DFT results

Q: What does r2SCAN meta-GGA give for tetragonal Co2NiPt9 (P4/mmm, #123)?
A: The Co 3d electron count per atom (filled states) is 7.5, the cobalt 3d band centre (filled states only, Fermi level at zero) is -2.76 eV, the Ni 3d electron count per atom (filled states) is 8.7, the nickel 3d band centre (filled states only, Fermi level at zero) is -1.83 eV, the Pt 5d electron count per atom (filled states) is 9.0 and the platinum 5d band centre (filled states only, Fermi level at zero) is -3.63 eV.

Task: estimate the r2SCAN+rVV10 result for orthorhombic NaCuUTe3 (Cmcm, #63).
Answer: Cu quadrupolar coupling constant CQ (absolute value) 2.26 MHz and highest pure quadrupole resonance frequency of copper 1.17 MHz

Q: What does r2SCAN meta-GGA give for tetragonal BaCu2Sb2 (I4/mmm, #139)?
A: The formation enthalpy is -0.54 eV atom⁻¹.

Q: What does r2SCAN + SOC give for hexagonal MnAl5 (P-62m, #189)?
A: The magnetic anisotropy constant K is 0.067 MJ/m³ and the magnetic anisotropy energy (MAE) is 0.037 meV per magnetic atom.

Q: What does r2SCAN meta-GGA give for Hf2Rh5AlB2 (P4/mbm)?
A: The Al quadrupolar coupling constant CQ (absolute value) is 1.82 MHz, the highest pure quadrupole resonance frequency of aluminum is 0.546 MHz, the electric field gradient Vzz at B is -0.40 ×10²¹ V/m², the electric field gradient asymmetry η at the boron nucleus is 0.15, the B quadrupolar coupling constant CQ (absolute value) is 0.396 MHz and the highest pure quadrupole resonance frequency of boron is 0.199 MHz.

Task: estimate the r2SCAN meta-GGA result for RhZn4Ga (C2/c).
Answer: electric field gradient Vzz at Rh 2.15 ×10²¹ V/m², electric field gradient asymmetry η at the rhodium nucleus 0.46, electric field gradient Vzz at Ga -12.8 ×10²¹ V/m², electric field gradient asymmetry η at the gallium nucleus 0.38, Ga quadrupolar coupling constant CQ (absolute value) 53.0 MHz and highest pure quadrupole resonance frequency of gallium 27.1 MHz

Q: What does HSE06 hybrid DFT give for tetragonal Co2Ni (I4_1/amd, #141)?
A: The calculated E_gap is 0.00 eV.

Task: estimate the r2SCAN+rVV10 result for tetragonal Ra2H2Po (I4/mmm, #139).
Answer: avg. Bader charge (Ra) 1.42 e, avg. Bader charge (H) -0.74 e and avg. Bader charge (Po) -1.37 e

Q: What does r2SCAN+rVV10 give for orthorhombic Cs3GaBr4 (Pmn2_1, #31)?
A: The calculated direct band gap is 3.54 eV.

Task: estimate the r2SCAN meta-GGA result for tetragonal RhIr3Al4 (I4/mmm, #139).
Answer: ⟨ε2^inter⟩ (800–2500 nm) 25

Task: estimate the r2SCAN+U result for tetragonal CH3CeO7S (P4_3, #78).
Answer: single-crystal elastic constant C11 76.8 GPa, single-crystal elastic constant C12 3.0 GPa, single-crystal elastic constant C13 20.1 GPa, single-crystal elastic constant C33 78.3 GPa, single-crystal elastic constant C44 24.6 GPa and single-crystal elastic constant C66 11.5 GPa

Q: What does r2SCAN+U give for tetragonal ZnMnSnO4 (P4_122, #91)?
A: The formation enthalpy is -1.91 eV atom⁻¹.

Task: estimate the r2SCAN meta-GGA result for rhombohedral NaAgCl2 (R-3m, #166).
Answer: calculated direct band gap 3.26 eV

Task: estimate the r2SCAN meta-GGA result for MgZr4Zn5 (P4/mmm).
Answer: volume per atom 18.2 Å³/atom

Q: What does r2SCAN meta-GGA give for SrIrCuSi2 (I-4m2)?
A: The single-crystal elastic constant C11 is 199 GPa, the single-crystal elastic constant C12 is 60.5 GPa, the single-crystal elastic constant C13 is 66.5 GPa, the single-crystal elastic constant C33 is 114 GPa, the single-crystal elastic constant C44 is 77.0 GPa and the single-crystal elastic constant C66 is 32.4 GPa.

Q: What does r2SCAN meta-GGA give for Hf2ZnAl5 (Pbam)?
A: The Fermi-level DOS projected onto Hf 5d orbitals (per eV per Hf atom) is 0.49, the Fermi-level DOS projected onto Zn 3d orbitals (per eV per Zn atom) is 0.012 and the Fermi-level DOS projected onto Al 3p orbitals (per eV per Al atom) is 0.14.

Q: What does r2SCAN meta-GGA give for monoclinic Sc6Si2BiSe3 (C2/m, #12)?
A: The Im ε_inter at ħω = 0.5 eV is 2.0, the Im ε_inter at ħω = 0.75 eV is 5.8, the Im ε_inter at ħω = 1 eV is 11, the Im ε_inter at ħω = 1.25 eV is 15, the Im ε_inter at ħω = 1.5 eV is 16 and the Im ε_inter at ħω = 2 eV is 13.

Task: estimate the r2SCAN+U result for BaCo2V2O8 (R-3).
Answer: O 2p electron count per atom (filled states) 5.0 and mean energy of the filled oxygen 2p states measured from the valence band edge -3.09 eV

Task: estimate the r2SCAN+rVV10 result for monoclinic SbAsP2 (Cm, #8).
Answer: avg. Bader charge (Sb) 0.61 e, avg. Bader charge (As) -0.01 e and avg. Bader charge (P) -0.30 e

Task: estimate the r2SCAN meta-GGA result for cubic CaPdCu4 (F-43m, #216).
Answer: formation enthalpy -0.20 eV atom⁻¹

Task: estimate the r2SCAN meta-GGA result for hexagonal MgFeAl9 (P6_3/mmc, #194).
Answer: net magnetic moment μ 0.00 μB per atom

Q: What does r2SCAN meta-GGA give for tetragonal LaCu6P2 (P4/mmm, #123)?
A: The unscreened Drude plasma frequency ħω_p is 5.08 eV, the smallest eigenvalue of the unscreened plasma frequency tensor is 4.59 eV, the first (lowest) plasmon energy is 15.01 eV, the −ε1/ε2 at 633 nm is 0.06, the solar energy absorption of an opaque layer is 43 % and the VLT (10 nm film) is 32 %.

Q: What does r2SCAN meta-GGA give for hexagonal Sc5Pb3 (P6_3/mcm, #193)?
A: The ⟨V_Bader⟩(Sc) is 15.0 Å3 and the ⟨V_Bader⟩(Pb) is 39.7 Å3.

Task: estimate the r2SCAN meta-GGA result for tetragonal Rb3K(O2)4 (I-42m, #121).
Answer: electric field gradient Vzz at K -0.37 ×10²¹ V/m², electric field gradient asymmetry η at the potassium nucleus 0.04, K quadrupolar coupling constant CQ (absolute value) 0.537 MHz and highest pure quadrupole resonance frequency of potassium 0.269 MHz